First-principles data

At the PBEsol level, the band of the O-H stretch of hydrogen-bonded OH bonded to Si (the 2nd highest in wavenumber of 3 such; one mode per cell) at the reacting site before the step O-H* + (O)2Hf(NEtMe)2* → (O)3Hf(NEtMe)* + HNEtMe (earlier: Hf(NEtMe)4 binds at O-H and loses NEtMe as HNEtMe, then the grafted group loses NEtMe as HNEtMe to another O-H) on amorphous SiO$_2$ surface with 4.1 OH groups per nm² (1.5 nm² supercell) (remark: not checked against measurements; one small patch, and a learned potential made the glass) shows an IR intensity per cell from the dynamic dipole normal to the surface of 24 km/mol.

According to rev-vdW-DF2, the band of the bend of SiH bonded to three Si (the higher in wavenumber of 2 such; one mode per cell) at the reacting site after the step Si-H* + Ir(acac)3 → Si-Ir(acac)2* + Hacac on dimerized Si(100) slab (2×1 reconstruction, one terminal H per dimer atom) (1.2 nm² supercell) (remark: not checked against measurements; the product may have lower forms) has an IR intensity per cell from the dynamic dipole normal to the surface of 0.0 km/mol.